the NiRhAs(111) surface (P4/nmm, tetragonal) (slab: large) was studied in the study of adsorption in BEEF-vdW (on RPBE's structures), where its standard deviation of the hydrogen adsorption energy over the BEEF-vdW ensemble equals 0.08 eV, its standard deviation of the sulfur adsorption energy over the BEEF-vdW ensemble equals 0.16 eV and its Bayesian error estimate (BEEF-vdW) for the difference in hydrogen and sulfur adsorption energies equals 0.13 eV.

the NiIrGe2(101) surface (Pmn2_1, orthorhombic) (slab: large) was studied in the study of adsorption in BEEF-vdW (on RPBE's structures), where its standard deviation of the hydrogen adsorption energy over the BEEF-vdW ensemble equals 0.12 eV, its standard deviation of the sulfur adsorption energy over the BEEF-vdW ensemble equals 0.15 eV and its Bayesian error estimate (BEEF-vdW) for the difference in hydrogen and sulfur adsorption energies equals 0.12 eV.

Within the study of adsorption in BEEF-vdW (on RPBE's structures), the (100) surface of Co2OsGe4Te2 (P21/c) (slab: large) is found to have a standard deviation of the hydrogen adsorption energy over the BEEF-vdW ensemble of 0.09 eV, a standard deviation of the sulfur adsorption energy over the BEEF-vdW ensemble of 0.16 eV and a Bayesian error estimate (BEEF-vdW) for the difference in hydrogen and sulfur adsorption energies of 0.11 eV.

the Li2Zr3Sn3N(10-10) surface (P6_3/mcm, hexagonal) (slab: large) was studied in the study of adsorption in BEEF-vdW (on RPBE's structures), where its standard deviation of the hydrogen adsorption energy over the BEEF-vdW ensemble equals 0.16 eV.

the Ta4Al2C3(0001) surface (P-3m1, trigonal) (slab: large) was studied in the study of adsorption in BEEF-vdW (on RPBE's structures), where its standard deviation of the hydrogen adsorption energy over the BEEF-vdW ensemble equals 0.16 eV, its standard deviation of the nitrogen adsorption energy over the BEEF-vdW ensemble equals 0.41 eV and its Bayesian error estimate (BEEF-vdW) for the difference in hydrogen and nitrogen adsorption energies equals 0.29 eV.

Within the study of adsorption in BEEF-vdW (on RPBE's structures), the (101) surface of Ti5C4N (C2/m) is found to have a standard deviation of the hydrogen adsorption energy over the BEEF-vdW ensemble of 0.11 eV.

the La2SmInSbAs2(001) surface (P4/nmm, tetragonal) (slab: large) was studied in the study of adsorption in BEEF-vdW (on RPBE's structures), where its standard deviation of the hydrogen adsorption energy over the BEEF-vdW ensemble equals 0.09 eV, its Bayesian error estimate for the CO adsorption energy (BEEF-vdW) equals 0.16 eV and its Bayesian error estimate (BEEF-vdW) for the difference in hydrogen and CO adsorption energies equals 0.14 eV.

Within the study of adsorption in BEEF-vdW (on RPBE's structures), the (11-20) surface of ZrRu4Ga3 (R-3m) is found to have a standard deviation of the hydrogen adsorption energy over the BEEF-vdW ensemble of 0.07 eV, a Bayesian error estimate for the CO adsorption energy (BEEF-vdW) of 0.18 eV and a Bayesian error estimate (BEEF-vdW) for the difference in hydrogen and CO adsorption energies of 0.13 eV.